Q: What does r2SCAN meta-GGA give for the (010) facet of Sr$_{2}$IrAuIn$_{4}$ (space group Amm2) (6.7 Å film)?
A: The surface energy σ is 0.93 J/m².

Task: estimate the r2SCAN meta-GGA result for Fe on the Pt site (Fe$_{Pt}$) in platinum ditelluride (space group P$\bar{3}$m1) (1 in 9).
Answer: lattice constant a 4.024 angstrom, lattice constant c 5.506 angstrom, ⟨d$_{NN}$⟩ (dopant site, 6-fold coordination) 2.571 angstrom and change in average atomic volume -1.542 %

Task: estimate the HSE06 hybrid DFT result for ordered Mg$_{0.25}$Hg$_{0.75}$Te (space group R3m).
Answer: calculated minimum direct band gap 0.392 eV

Task: estimate the DFT (PBEsol) result for a (10$\bar{1}$0) surface slab of Li$_{3}$YAs$_{2}$ (about 11 Å thick (on the ordered crystal's own axes), with Ag for the outermost Li) (remark: doubtful: the gap is so narrow that the bands may be crossed or inverted).
Answer: calculated E$_{g}$ 0.07 eV

Q: What does Stillinger-Weber (force field) give for ordered CdTe$_{0.5}$S$_{0.25}$Se$_{0.25}$ (space group Cm)?
A: The mean atomic volume is 29.9 Å³ per atom.

Task: estimate the HSE06 hybrid DFT result for the (001) facet of Pd$_{8}$Zn$_{2}$As (space group Immm) (13.2 Å film).
Answer: calculated E$_{g}$ 0.00 eV

Task: estimate the r2SCAN meta-GGA result for a neutral Hf-site vacancy (V$_{Hf}$) (site 1 of 2) in ordered Hf$_{0.75}$Zr$_{0.25}$Ru (space group Pmmm) (32-atom cell).
Answer: density of states within about 0.4 eV of the Fermi energy 0.281 states/eV per atom

Q: What does PET-OMat-S (machine-learned potential) give for Pt on the Ag site (Pt$_{Ag}$) (13-fold site) in BaMg$_{2}$Ag$_{4}$Zn (space group R$\bar{3}$m) (1 in 16)?
A: The ΔE$_{sub}$ is -1.02 eV.

Task: estimate the r2SCAN+SOC result for a neutral Al antisite on the Ge site (Al$_{Ge}$) in Sr$_{2}$Au$_{4}$Al$_{3}$Ge (space group P$\bar{4}$m2) (40-atom cell, from the pure elements) (remark: doubtful: it includes the strain energy of another functional's geometry).
Answer: formation enthalpy -0.72 eV

Task: estimate the MS-PBEl result for ordered Ga$_{0.5}$Al$_{0.5}$Te$_{0.25}$Se$_{0.25}$S$_{0.5}$ (space group Pm) (remark: doubtful: it includes the strain energy of another functional's geometry).
Answer: enthalpy of mixing ΔH$_{mix}$ from the P3m1 end members GaAlTeS and GaAlSeS 0.936 meV per atom

Q: What does r2SCAN+D3(BJ)+SOC give for W2TiMoS8 (space group P3m1)?
A: The density of states within about 0.4 eV of the Fermi energy is 0.137 states/eV per atom.

Q: What does rev-vdW-DF2 give for a (101) film of Sr3Ca4 (about 9 Å thick ({710} on the underlying cubic axes))?
A: The density of states within about 0.2 eV of the Fermi energy is 1.329 states/eV per atom.

Q: What does DFT-LDA give for a (110) surface slab of Cs$_{2}$RbScF$_{6}$ (about 13 Å thick (on the ordered crystal's own axes), with Br for the outermost F)?
A: The ionization potential (IP) is 5.09 eV.

Task: estimate the r2SCAN+rVV10 result for Au on the Ni site (Au$_{Ni}$) (site 2 of 2) in Ni$_{2}$AgCuIn$_{8}$ (space group P422) (1 in 4).
Answer: density of states within about 0.4 eV of the Fermi energy 0.402 states/eV per atom

Q: What does r2SCAN meta-GGA give for Ga$_{6}$NAs$_{4}$Sb (space group Cm)?
A: The density of states within about 0.4 eV of the Fermi energy is 0.086 states/eV per atom.

Q: What does MACE-MPA-0 (machine-learned potential) give for a neutral Al-site vacancy (V$_{Al}$) (4-fold site) in Sr$_{2}$Pt$_{4}$CuAl$_{3}$ (space group P$\bar{4}$m2) (30-atom cell, from the pure elements)?
A: The formation enthalpy is 1.77 eV.